| crystal | theory | remark | adsorption energy at the step foot, relative to the free atom (negative = bound) [eV] |
|---|---|---|---|
| single nickel adatom at an A-type step, with its square microfacet, on Al(111) | r²SCAN+rVV10 | this method missed its lab check on metal adatoms; the adatom is metastable, as it's lower once it enters or rearranges the surface | -5.150 |
| a single Sn adatom at a close-packed step of Ni(100) | r²SCAN+rVV10 | this method missed its lab check on metal adatoms | -5.251 |
| single Ag atom adsorbed at the B step edge (triangular microfacet) of Os(0001) | RPBE | the same calculation in r2SCAN+rVV10 missed its lab check on metal adatoms | -2.397 |
| single iridium adatom at a close-packed step of Pt(100) | DFT (PBEsol) | the same calculation in r2SCAN+rVV10 missed its lab check on metal adatoms; the adatom is metastable, as it's lower once it enters or rearranges the surface; functionals disagree on its spin | -6.992 |
| single cobalt adatom at an A-type step, with its square microfacet, on Zr(0001) | DFT (PBEsol) | the same calculation in r2SCAN+rVV10 missed its lab check on metal adatoms; functionals disagree on its spin | -6.316 |
| single Rh atom adsorbed at the B step edge (triangular microfacet) of Ag(111) | r²SCAN+rVV10 | this method missed its lab check on metal adatoms; the adatom is metastable, as it's lower once it enters or rearranges the surface | -3.749 |